Simulation summary

rhombohedral TaCu [R3̄m, no. 166]
functional: PBEsol
optical reflectivity at a wavelength of 589 nm: 68.31 %
refractive index at 589 nm: 2.729
k at 589 nm: 4.532
refractive index at 193 nm: 1.225
k at 193 nm: 2.121
lowest optical phonon frequency at Γ (imaginary shown as negative): 100.8 cm-1